DFT results

At the r2SCAN+rVV10 level, one Ar atom in a-Ta3N5 (TS geometry at one supercell's bottleneck, centred 1.65 Å from the nearest atom of the empty host, with a closest Ar–N contact of 2.61 Å) (remark: a learned potential made the glass; bonds of the glass change; what the saddle joins is unconfirmed; the barrier is only a lower bound for its path; a lower path may be missing) shows a QTAIM charge of Ar of -0.06 e, a displacement of the most displaced atom of the amorphous host of 2.31 Å, a glass-network distortion energy ΔE_dist of 3.97 eV and a strain energy still stored in the matrix after removal of the gas species of 1.06 eV.
According to DFT-r2SCAN, one argon atom introduced into the amorphous Ti37Al27C36 structure (in one cell, at the most stable site, with nearby atoms Al 2.72, Ti 2.78, Ti 2.90, C 2.94, Al 3.07, C 3.08, C 3.08, Ti 3.22, Ti 3.55 Å away) (remark: a most stable site has a host atom moved to another place, and a lower one may have been missed; a learned potential made the glass) has a QTAIM charge on Ar of -0.20 e, an approximate partial volume of Ar of 17.9 Å³ and a largest displacement of any host atom (here Al) of 3.25 Å.